DFT results

Compound	Symmetry	Case	Functional	Remark	Result
LiAs3O8	C2/m	+3% biaxial strain in the (001) plane	r²SCAN	-	lattice parameter a 8.133 Å; b-axis length 5.444 Å; cell length c 6.556 Å; density 4.129 g/cm^3; nearest-neighbor distance averaged over all atoms 1.732 Å; shortest O–neighbor distance in the first coordination shell 1.624 Å
La6P3As2Bi	C2/m	-	PET-OMat-S (machine-learned potential)	-	lowest q = 0 optical phonon frequency ν_opt (minus sign if imaginary) 53.25 cm-1
monoclinic VMgF6	C2/m	biaxially strained by -2% in the (100) plane	r²SCAN	-	magnetization M 0.12 μB/atom
Pt2In3	P-3m1	-	vdW-DF-cx	-	electronic density of states near the Fermi level (within about 0.2 eV) 0.258 states/eV per atom
Cu2MnTiS4	Fmm2	on the lattice of Cu2MnZrS4	r²SCAN	-	magnetization M 0.00 μB/atom
orthorhombic In6NSb5	Pmmm	-	PET-OMat-S (machine-learned potential)	-	average volume per atom 26.4 Å³/atom
BaPtBiO6	P312	-	SevenNet-0 (machine-learned potential)	-	average volume per atom 17.0 Å³/atom
monoclinic C2H12Ga2N2	P21/c	at 1 gigapascals	rVV10	doubtful	direction-averaged hole mass m_h (harmonic mean) 1.919 mₑ